First-principles data

1. tetragonal Ta$_4$Rh(110) surface (space group I4/m, tetragonal), 15.1 Å slab: r2SCAN work function Φ 4.0 eV
2. Hf$_2$Te, (100)-oriented film, thickness ≈ 8 Å, Ti substituted for the outermost Hf: r2SCAN (remark: doubtful) work function Φ 3.7 eV
3. monoclinic Pd$_5$Te(110) surface (space group C2/m, monoclinic), 9.2 Å slab: HSEsol work function Φ 5.0 eV
4. B2 VRu(110) surface (space group Pm$\bar{3}$m, cubic), 16.8 Å slab: PBEsol work function Φ 4.7 eV
5. CoPtCuAl$_5$, (110)-oriented film, thickness ≈ 8 Å, In substituted for the outermost Al: LDA work function Φ 4.5 eV
6. monoclinic Y$_2$Zr$_2$N$_3$(001) surface (space group C2/m, monoclinic), 11.1 Å slab: r²SCAN+D3(BJ)-ATM+SOC work function Φ 3.6 eV
7. tetragonal Rh$_5$Pt$_3$(110) surface (space group P4/mmm, tetragonal), 3.8 Å slab: optB88-vdW work function Φ 5.8 eV
8. tetragonal HfTaC$_2$(101) surface (space group P4/nmm, tetragonal), 9.0 Å slab: PBEsol work function Φ 4.3 eV
9. Rh3Zn2Al (space group Cmmm), (010) surface, 18.9 Å film: r2SCAN work function Φ 4.8 eV
10. TaMnTe$_2$, two-dimensional crystal: HSE06 (remark: doubtful) work function Φ 4.3 eV
11. Co2AsTe2 (space group P63/mmc), sheet, 3 layers: LDA work function Φ 4.8 eV
12. rhombohedral SrAl(11$\bar{2}$0) surface (space group R$\bar{3}$m, rhombohedral), 11.2 Å slab: r2SCAN work function Φ 3.1 eV